[dielectric-dependent r2SCAN hybrid on r2SCAN geometries] cubic SiC (space group F-43m), Cr substituting for Si at the C core of the Lomer edge dislocation, Burgers vector 1/2⟨110⟩, line along ⟨110⟩, glide plane (001), core structure: 5/7 ring, one defect per 12.3 Å of line (remark: the same calculation in r2SCAN missed its lab check in Si; the crystal between the cell's cores is strongly sheared): dislocation binding energy of the defect with charge 0, positive if attractive = 0.73 eV
[HSE06 on r2SCAN geometries] cubic GaAs (space group F-43m), Ga-site Ni at the As core of the vacancy-type Frank partial dislocation, Burgers vector b = 1/3⟨111⟩, dislocation line ∥ ⟨110⟩, stacking fault plane (111), most stable core found, defect spacing along the line 16.0 Å (remark: the same calculation in r2SCAN missed its lab check in Si; includes the potential of a charged line, which depends on the cell): dislocation binding energy of the defect with charge -1, positive if attractive = 0.44 eV
[HSE06 on r2SCAN geometries] cubic Si (space group Fd-3m), Cu_i at the Frank partial (vacancy type), Burgers vector 1/3⟨111⟩, line along ⟨110⟩, fault plane (111), core structure: 5/7 ring, with every atom fourfold, one defect per 15.4 Å of line (remark: the same calculation in r2SCAN missed its lab check): defect–dislocation interaction energy, attraction counted as positive, Fermi energy 0.17 eV above the valence band edge = 0.41 eV, defect–dislocation interaction energy, attraction counted as positive, Fermi energy 0.92 eV above the valence band edge = 0.76 eV